formula & space group & case & functional & result & expt. \\
\hline
orthorhombic BiCrO3 & - & - & DFT-r2SCAN & density 8.83 g/cm³; energy above competing phases 22 meV/atom; cohesive energy 4.70 eV/atom & BiCrO3 (perovskite, C2/c): density = 8.715 g/cm³ (from unit-cell volume) \\
Ba2Mn2NiSb4 & P4mm & - & DFT-r2SCAN & density 6.29 g/cm³; cohesive energy 3.53 eV/atom; states at Fermi level 0.305 per eV per atom & - \\
Hg2As2PBr & C2/c & - & r2SCAN+rVV10 & density 7.52 g/cm³; energy above competing phases -6 meV/atom; cohesive energy 2.32 eV/atom & - \\
BaNiO2 & I-42d & - & r2SCAN+U & density 6.16 g/cm³; energy above competing phases 167 meV/atom & - \\
Bi2CdSe4 & Fd-3m, #227 & - & r2SCAN+rVV10 & density 6.68 g/cm³; energy above competing phases 45 meV/atom; cohesive energy 2.94 eV/atom & - \\
Y4MnFe3O12 & P21/c, #14 & - & DFT-r2SCAN & density 5.70 g/cm³; energy above competing phases 3 meV/atom & - \\
ScPt & Cmcm, #63 & - & DFT-PBE & density 10.55 g/cm³; cohesive energy 6.02 eV/atom; states at Fermi level 0.78 per eV per atom & - \\
CuF2 & P42/n, #86 & - & r2SCAN+D4 & density 5.07 g/cm³; energy above competing phases 19 meV/atom & CuF2 (P21/c): density = 4.85 g/cm³ \\
LiVO2 & Cm, #8 & NSP calculation & r2SCAN+rVV10 & density 4.50 g/cm³; cohesive energy 5.62 eV/atom & LiVO2 (R-3m): density = 4.4 g/cm³ \\
ReNiSi & P-62m, #189 & - & DFT-r2SCAN & density 12.48 g/cm³; energy above competing phases 37 meV/atom; cohesive energy 5.97 eV/atom; states at Fermi level 0.77 per eV per atom & - \\
heterosite FePO4 & - & - & r2SCAN+U & density 3.77 g/cm³; energy above competing phases 9 meV/atom & density = 3.69 g/cm³ (η, crystal structure) \\
K2CuO3 & Cmcm, #63 & - & DFT-r2SCAN & density 2.97 g/cm³; energy above competing phases 210 meV/atom; cohesive energy 3.31 eV/atom & - \\
CuFe4CrO8 & C2/m & - & r2SCAN+U & density 5.27 g/cm³; energy above competing phases 64 meV/atom; states at Fermi level 0.14 per eV per atom & - \\
Mg13TlPb5 & P4/mmm, #123 & - & DFT-r2SCAN & density 5.27 g/cm³; energy above competing phases 27 meV/atom; cohesive energy 2.14 eV/atom; states at Fermi level 0.11 per eV per atom & - \\
CaLaAl2 & Amm2, #38 & - & DFT-r2SCAN & density 3.68 g/cm³; energy above competing phases 60 meV/atom; cohesive energy 3.65 eV/atom; states at Fermi level 0.82 per eV per atom & - \\
Nb5Ga13 & Cmmm & - & DFT-PBE & density 7.77 g/cm³; energy above competing phases -9 meV/atom; cohesive energy 4.15 eV/atom; states at Fermi level 0.33 per eV per atom & - \\